Calculated properties

With LDA, we obtain for the (11-20) surface of CaMn2Sb2 [P-3m1] (4.2 Å film) (remark: not the ground state) an E_vac − EF of 4.0 eV.
With PBEsol, we obtain for a neutral C vacancy in Si4C [C2/m] (30-atom cell) a density of electronic states g(E) within roughly 0.4 eV on either side of the Fermi level of 0.209 states/eV per atom.